Calculated properties

a-SiO2 surface at a coverage of 4.1 OH/nm², loss peak (mostly the symmetric C-H stretch of CH3 bonded to N) in the infrared difference spectrum (after less before, reacting groups only, field normal to the surface, 20 cm-1 line width) of the step (O)2Hf(NEtMe)2* + H2O → (O)2Hf(NEtMe)(OH)* + HNEtMe (earlier: Hf(NEtMe)4 binds at O-H and loses NEtMe as HNEtMe, then the grafted group loses NEtMe as HNEtMe to another O-H), 1.5 nm² cell; r2SCAN+rVV10 (remark: not checked against measurements; one small patch, and a learned potential made the glass; the product may have lower forms); infrared intensity lost (per cell, as that of one line of the same height) 130 km/mol